First-principles data

Formula & System & Theory & Remark & Result \\
\hline
the reaction Ru(PhEt)(chd)* → Ru(PhEt)* + chd* on Ru(0001) precovered with 5.0 O per nm² & 1.59 nm² cell, PhEt: ethylbenzene, chd: 1,3-cyclohexadiene & optB88-vdW//rev-vdW-DF2 & the same calculation in rev-vdW-DF2 missed its lab check on clean surfaces' barriers; DFT didn't follow the whole path & activation barrier from the adsorbed reactant 3.74 eV; energy of the transition state relative to the gas-phase reactant 1.98 eV \\
the reaction Zn(Me-amd)(C2H5)* → Zn(Me-amd)* + C2H5* on Ir(111) & Me-amd: N,N'-dimethylacetamidinate & optB88-vdW//rev-vdW-DF2 & the same calculation in rev-vdW-DF2 missed its lab check; an earlier saddle may be higher & activation barrier from the adsorbed reactant 0.27 eV; energy of the transition state relative to the gas-phase reactant -2.76 eV \\
the reaction CHCC* → CH* + C2* on Si-terminated tetragonal MoSi2(112) & - & rev-vdW-DF2 & this method missed its lab check; the surface itself rearranges; a much lower path may exist & activation barrier from the adsorbed reactant 2.10 eV \\
the reaction Al(N(CH3)2)2(Me-amd)* → Al(N(CH3)2)2* + Me-amd* on Al/Co-terminated CoAl(110) & Me-amd: N,N'-dimethylacetamidinate & r2SCAN+rVV10//rev-vdW-DF2 & the same calculation in rev-vdW-DF2 missed its lab check; the program warned about an electronic state; the slab's lower magnetic state isn't used & activation barrier from the adsorbed reactant 0.19 eV; energy of the transition state relative to the gas-phase reactant -2.28 eV \\
surface reaction Si$_{3}$H$_{8}$(a) → SiH$_{3}$SiH$_{2}$(a) + SiH$_{3}$(a) on (Sc,Si)-terminated ScSi(010) in the c < a < b axis convention & - & RPBE//rev-vdW-DF2 & it probably has a faster way to split & activation barrier from the adsorbed reactant 0.07 eV; energy of the transition state relative to the gas-phase reactant -0.87 eV \\
Ti(NH₂)I₂(a) → TiI₂(a) + NH₂(a), TiN(100), N/Ti termination & - & optB88-vdW//rev-vdW-DF2 & the same calculation in rev-vdW-DF2 missed its lab check & activation barrier from the adsorbed reactant 1.37 eV \\
the reaction SiCl3I* → SiCl3* + I* on Si-terminated C54-TiSi2(111) & - & RPBE//rev-vdW-DF2 & the reactant is unbound in this method, so this means little & activation barrier from the adsorbed reactant 0.45 eV \\
Al(Me-amd)I2(a) → AlI$_{2}$(a) + Me-amd(a) over Al$_{3}$Sc(111) with Al/Sc termination & Me-amd: N,N'-dimethylacetamidinate & RPBE//rev-vdW-DF2 & an adsorbate has partly split; DFT didn't follow the whole path & activation barrier from the adsorbed reactant 1.14 eV \\
the reaction Mo(CH2CHCHCH2)3* → Mo(CH2CHCHCH2)2(CH2CHCCH2)* + H* on Mo(110) & - & optB88-vdW//rev-vdW-DF2 & the same calculation in rev-vdW-DF2 missed its lab check & activation barrier from the adsorbed reactant 0.52 eV; energy of the transition state relative to the gas-phase reactant -5.19 eV \\
Ta(CH$_{3}$O)$_{4}$* → Ta(CH$_{3}$O)$_{3}$* + CH$_{3}$O* on Si-terminated TaSi$_{2}$(10-12) & - & RPBE//rev-vdW-DF2 & - & activation barrier from the adsorbed reactant 1.16 eV \\
decomposition of adsorbed CHCHO to adsorbed HCO and adsorbed CH on the Rh(111) surface & - & r2SCAN+rVV10//rev-vdW-DF2 & the same calculation in rev-vdW-DF2 missed its lab check; the slab's lower magnetic state isn't used & activation barrier from the adsorbed reactant 0.55 eV \\
the reaction Al(CH3)F* → Al(CH3)* + F* on Al-terminated Al3Ta(110) & - & RPBE//rev-vdW-DF2 & the top lies below the separated reactants or products & activation barrier from the adsorbed reactant 0.55 eV \\
decomposition of chemisorbed or physisorbed AlHF to surface-bound AlF and H on Al/Ir-terminated IrAl(110) & - & RPBE//rev-vdW-DF2 & a bond is so stretched that an adsorbate may be little more than its pieces & activation barrier from the adsorbed reactant 0.13 eV \\
SiH$_{3}$SiH* ⟶ SiH$_{3}$* + SiH* dissociation on the mixed Ru/Si-terminated (110) facet of RuSi (CsCl type) & - & r2SCAN+rVV10//rev-vdW-DF2 & the same calculation in rev-vdW-DF2 missed its lab check; a bond is so stretched that an adsorbate may be little more than its pieces & activation barrier from the adsorbed reactant 0.68 eV \\
CH$_{2}$C(CH)O(a) → CH$_{2}$CCH(a) + O(a) on the Si-terminated (111) face of NiSi$_{2}$ & - & rev-vdW-DF2 & this method missed its lab check & activation barrier from the adsorbed reactant 1.19 eV \\
NiSi(010) surface step CH$_{2}$CH(ad) → C$_{2}$H$_{2}$(ad) + H(ad) (Ni/Si-terminated, cell edges b < a < c) & - & r2SCAN+rVV10//rev-vdW-DF2 & the same calculation in rev-vdW-DF2 missed its lab check & activation barrier from the adsorbed reactant 0.81 eV \\